Calculations on the addition reaction WOCl4 + SiH4 → W(SiH3)(OH)Cl4 in the gas phase with PW6B95-D3(BJ)//ωB97X-D3(BJ) (remark: not checked against measurements; a species has a lower, rearranged form) yield an enthalpy change of the reaction at 298 K of 58.5 kJ mol⁻¹.

With r2SCAN-D4//PBE0-D3(BJ), we obtain for the gas-phase reaction AlH2Cl → AlH + HCl (remark: not checked against measurements) a reaction enthalpy ΔH_r at T = 298 K of 297.4 kJ mol⁻¹.

Calculations on the gas-phase reaction CH3NHCHCH2 → CH3NCHCH2 + H with ωB97M(2)//PBE0-D3(BJ) (remark: not checked against measurements) yield a reaction enthalpy Δ_rH at T = 298 K of 361.5 kJ mol⁻¹.

Calculations on the gas-phase reaction HN(CH3)2 + Si(NH2)4 → NH3 + Si(NH2)3(N(CH3)2) (second reactant: a molecular model of an amino group; surface modeled: silicon nitride) with CCSD(T)//ωB97X-D3(BJ) (remark: not checked against measurements) yield an enthalpy change of the reaction at 298 K of 0.7 kJ mol⁻¹.

Calculations on the gas-phase reaction B(NEt2)3 + H2S → B(NEt2)2(SH) + HNEt2 with PBE0-D3(BJ) (remark: not checked against measurements) yield a reaction enthalpy ΔH_r at T = 298 K of 13.7 kJ mol⁻¹ and a reaction entropy change at 298 K, 1 bar of 47 J/(mol K).

With CCSD(T)//PBE0-D3(BJ), we obtain for the gas-phase reaction WOI → WO + I (remark: not checked against measurements; spin-orbit coupling is treated only roughly; a ground state's spin is unsure) a reaction enthalpy Δ_rH at T = 298 K of 291.7 kJ mol⁻¹.

Calculations on the gas-phase reaction Zr(tBu)Cl3 → ZrHCl3 + Me2C=CH2 with ωB97M-V//PBE0-D3(BJ) (remark: not checked against measurements) yield a reaction enthalpy ΔH_r at T = 298 K of 116.5 kJ mol⁻¹, a reaction free energy at 298 K and 1 bar of 67 kJ mol⁻¹, a reaction free energy at 500 K and 1 bar of 31 kJ mol⁻¹ and a reaction free energy at 700 K and 1 bar of -5 kJ mol⁻¹.

With r2SCAN-D4//PBE0-D3(BJ), we obtain for the gas-phase reaction Zr(MeCp)(OtBu)3 → Zr(MeCp)(OH)(OtBu)2 + Me2C=CH2 (remark: not checked against measurements) a reaction enthalpy ΔH_r at T = 298 K of 74.3 kJ mol⁻¹.

With CCSD(T)//ωB97X-D3(BJ), we obtain for the gas-phase reaction Si(CH3)3(N(CH3)2) + Si(O)(OSiH3)3 → Si(CH3)3(N(CH2)(CH3)) + Si(OH)(OSiH3)3 (second reactant: a molecular model of a non-bridging oxygen, which is an Si-O radical; surface modeled: silica) (remark: not checked against measurements) an enthalpy change of the reaction at 298 K of -135.6 kJ mol⁻¹.

Calculations on the vapor-phase conversion of BBr3 and Al(CH3)3 into BBr2CH3 and Al(CH3)2Br by exchange of ligands with ωB97M-V//ωB97X-D3(BJ) (remark: not checked against measurements) yield an enthalpy change of the reaction at 298 K of -125.5 kJ mol⁻¹, a reaction free energy ΔG at 100 °C and 1 bar of -130.7 kJ mol⁻¹, a reaction free energy ΔG at 200 °C and 1 bar of -131.9 kJ mol⁻¹, a reaction free energy ΔG at 300 °C and 1 bar of -133.1 kJ mol⁻¹ and a reaction free energy ΔG at 400 °C and 1 bar of -134.3 kJ mol⁻¹.

Calculations on the gas-phase reaction Mo(NMe2)4 → MoH(NMe2)3 + MeN=CH2 with CCSD(T)//PBE0-D3(BJ) (remark: not checked against measurements; a ground state's spin is unsure) yield a reaction enthalpy ΔH_r at T = 298 K of 181.6 kJ mol⁻¹.

With r2SCAN-D4//PBE0-D3(BJ), we obtain for the gas-phase reaction TiH(NEtMe)3 → Ti(NEtMe)2 + HNEtMe (remark: not checked against measurements) a reaction enthalpy ΔH_r at T = 298 K of 247.1 kJ mol⁻¹.

Calculations on the gas-phase reaction Al(CH3CH(CH2)CH3)2(acac) → Al(CH3C(O)CHC(CH2)O)(CH3CH(CH2)CH3) + CH3CH(CH3)CH3 (acac: acetylacetonate) with RPBE//PBE0-D3(BJ) (remark: not checked against measurements) yield a reaction enthalpy Δ_rH at T = 298 K of 54.5 kJ mol⁻¹.

Calculations on the gas-phase reaction Rh(hfac)(chd) + H2 → RhH(chd) + Hhfac (chd: 1,3-cyclohexadiene, hfac: hexafluoroacetylacetonato) with r2SCAN-D4//PBE0-D3(BJ) (remark: not checked against measurements) yield a reaction enthalpy ΔH_r at T = 298 K of 212.1 kJ mol⁻¹.

Calculations on the gas-phase reaction RuCl2(CO)3 → RuCl(CO)3 + Cl with r2SCAN+rVV10//PBE0-D3(BJ) (remark: not checked against measurements) yield a reaction enthalpy Δ_rH at T = 298 K of 313.8 kJ mol⁻¹.

Calculations on the formation of NiHI(CO)3 from Ni(CO)3 and HI by gas-phase oxidative addition with CCSD(T)//ωB97X-D3(BJ) (remark: the same calculation in ωB97M-V missed its lab check on transition metals' reaction enthalpies; a large T1 diagnostic; the path may end in a higher isomer of the product) yield an enthalpy change of the reaction at 298 K of -38.6 kJ mol⁻¹.

With r2SCAN-D4//PBE0-D3(BJ), we obtain for the gas-phase reaction SiMe3(NEtMe) → SiHMe3 + MeN=CHMe (remark: not checked against measurements) a reaction enthalpy ΔH_r at T = 298 K of 124.8 kJ mol⁻¹.

With r2SCAN-D4//PBE0-D3(BJ), we obtain for the gas-phase reaction Ti(iBu)(OMe)3 → TiH(OMe)3 + Me2C=CH2 (remark: not checked against measurements) a reaction enthalpy ΔH_r at T = 298 K of 109.1 kJ mol⁻¹.

Calculations on the gas-phase ligand exchange ScBr3 + SiH2Cl2 → ScBr2Cl + SiH2BrCl with r2SCAN-D4//ωB97X-D3(BJ) (remark: not checked against measurements) yield an enthalpy change of the reaction at 298 K of 6.1 kJ mol⁻¹.

With r2SCAN-D4//PBE0-D3(BJ), we obtain for the gas-phase reaction Sn(OMe)4 + HF → SnF(OMe)3 + MeOH (remark: not checked against measurements) a reaction enthalpy ΔH_r at T = 298 K of -36.5 kJ mol⁻¹.

With r2SCAN-D4//PBE0-D3(BJ), we obtain for the gas-phase reaction AlHI2 → AlI + HI (remark: the same calculation in ωB97M-V missed its lab check) a reaction enthalpy Δ_rH at T = 298 K of 217.5 kJ mol⁻¹.

With r2SCAN-D4//PBE0-D3(BJ), we obtain for the gas-phase reaction VBr4 + H2O → VBr3(OH) + HBr (remark: not checked against measurements) a reaction enthalpy ΔH_r at T = 298 K of 14.2 kJ mol⁻¹.

With CCSD(T)//ωB97X-D3(BJ), we obtain for the gas-phase ligand exchange NbCl5 + AlH(CH3)2 → NbHCl4 + Al(CH3)2Cl (remark: not checked against measurements) an enthalpy change of the reaction at 298 K of -71.9 kJ mol⁻¹.

Calculations on the gas-phase reaction BMe2(NHEt) → BHMe2 + HN=CHMe with ωB97M-V//PBE0-D3(BJ) (remark: not checked against measurements) yield a reaction enthalpy ΔH_r at T = 298 K of 225.0 kJ mol⁻¹, a reaction free energy at 298 K and 1 bar of 174 kJ mol⁻¹, a reaction free energy at 500 K and 1 bar of 138 kJ mol⁻¹ and a reaction free energy at 700 K and 1 bar of 103 kJ mol⁻¹.

With PW6B95-D3(BJ)//ωB97X-D3(BJ), we obtain for the gas-phase ligand exchange SiCl4 + Al(N(CH3)2)3 → SiCl3N(CH3)2 + Al(N(CH3)2)2Cl (remark: not checked against measurements) an enthalpy change of the reaction at 298 K of -71.2 kJ mol⁻¹.

With r2SCAN-D4//ωB97X-D3(BJ), we obtain for vapor-phase SiH2 insertion into a bond of VCl4 producing V(SiH2Cl)Cl3 (remark: the same calculation in ωB97M-V missed its lab check on transition metals' reaction enthalpies) an enthalpy change of the reaction at 298 K of -213.7 kJ mol⁻¹.

With PBE0-D3(BJ)//ωB97X-D3(BJ), we obtain for the gas-phase abstraction TiBr4 + SiCl3 → TiBr3 + SiBrCl3 (remark: the same calculation in ωB97M-V missed its lab check on transition metals' reaction enthalpies) an enthalpy change of the reaction at 298 K of -75.6 kJ mol⁻¹.

With PW6B95-D3(BJ)//ωB97X-D3(BJ), we obtain for the vapor-phase conversion of Rh(CH2CHCH2)3 and AlH3 into RhH(CH2CHCH2)2 and AlH2(CH2CHCH2) by exchange of ligands (remark: not checked against measurements) an enthalpy change of the reaction at 298 K of -4.8 kJ mol⁻¹.

With PBE0-D3(BJ), we obtain for the gas-phase reaction cyclo[C(O)CH2CHCHCHCHCHCH] → cyclo[C(O)CH2CHCHCHCHCCH] + H (remark: not checked against measurements; a species has a lower, rearranged form) a reaction enthalpy Δ_rH at T = 298 K of 393.3 kJ mol⁻¹ and a ΔS at 298 K and 1 bar of 123 J/(mol K).

Calculations on the gas-phase reaction SiH3Cl + H2O → SiH3(OH) + HCl with r2SCAN-D4//PBE0-D3(BJ) yield a reaction enthalpy ΔH_r at T = 298 K of 5.8 kJ mol⁻¹.

With ωB97M(2)//PBE0-D3(BJ), we obtain for the gas-phase reaction Rh(MeCp)(chd) → Rh(chd) + MeCp (chd: 1,3-cyclohexadiene) (remark: not checked against measurements; far from the other functionals; a structure keeps a stray imaginary mode) a reaction enthalpy Δ_rH at T = 298 K of 486.3 kJ mol⁻¹.

With ωB97M-V//PBE0-D3(BJ), we obtain for the gas-phase reaction In(nBu)Cl2 → InHCl2 + C4H8 (C4H8: 1-butene) (remark: not checked against measurements) a reaction enthalpy ΔH_r at T = 298 K of 108.4 kJ mol⁻¹, a reaction free energy at 298 K and 1 bar of 61 kJ mol⁻¹, a reaction free energy at 500 K and 1 bar of 25 kJ mol⁻¹ and a reaction free energy at 700 K and 1 bar of -11 kJ mol⁻¹.